First-principles data

DFT (LDA) predicts that a 5-layer stack of H-MoTe2 in AbA BcB AbA BcB AbA stacking (anion positions in capital letters, lowest atomic plane first) (remark: not checked against measurements; the LDA lacks long-range dispersion) has an interlayer binding energy E_b per interface of 13.63 meV/Å^2.

DFT (LDA) predicts that multilayer MoS2 with 4 layers arranged as AbA–BcB–CaC–AcA (anion positions in capital letters, lowest atomic plane first) (remark: not checked against measurements; the LDA lacks long-range dispersion) has an interlayer binding energy E_b per interface of 12.74 meV/Å^2.

r2SCAN+rVV10 gives a 3-layer stack of InSe in AbbA BaaB AbbA stacking (anion positions in capital letters, lowest atomic plane first) (remark: not checked against measurements) an interlayer binding energy E_b per interface of 14.80 meV/Å^2, an out-of-plane potential difference (top minus bottom, in vacuum) of 0.0 mV and a perpendicular 2D polarization P_⊥ (positive from bottom to top) of 0.000 pC/m.

DFT (LDA) gives a stack of α-In2Se3 (fourfold side up), α-In2Se3 (fourfold side down) and α-In2Se3 (fourfold side down) (bottom to top) in AcBbA BaAcB AbBcA stacking (sites lettered from the bottom, anions in capitals) (remark: not checked against measurements; rough, as the gap is nearly or fully closed; the LDA lacks long-range dispersion) an interlayer binding energy E_b per interface of 10.68 meV/Å^2.

r2SCAN+rVV10 gives a 5-layer stack of BN in Ab Bc Ca Ab Bc stacking (anion positions in capital letters, lowest atomic plane first) (remark: not checked against measurements) an interlayer binding energy E_b per interface of 21.51 meV/Å^2.

DFT (LDA) gives a 4-layer MoSe2 slab with the stacking sequence AbA-BaB-AbA-BaB (anion positions in capital letters, lowest atomic plane first) (remark: not checked against measurements; the LDA lacks long-range dispersion) an interlayer binding energy E_b per interface of 13.57 meV/Å^2.

r2SCAN+rVV10 predicts that a parallel bilayer of HfSe2 sliding from AbC AbC to AbC BcA stacking (anion positions in capital letters, lowest atomic plane first) (remark: not checked against measurements) has an interlayer binding energy (in AbC AbC stacking) of 17.62 meV/Å², a sliding barrier (out of AbC AbC stacking) of 28.23 meV per unit cell, a sliding barrier per area (out of AbC AbC stacking) of 2.320 meV/Å², a sliding barrier (out of AbC BcA stacking) of 4.47 meV per unit cell and a peak interlayer shear stress (out of AbC AbC stacking) of 442 MPa.

DFT (LDA) gives 4L-WS2 (AbA BcB AbA BaB) (anion positions in capital letters, lowest atomic plane first) (remark: not checked against measurements; the LDA lacks long-range dispersion) an interlayer binding energy E_b per interface of 12.30 meV/Å^2.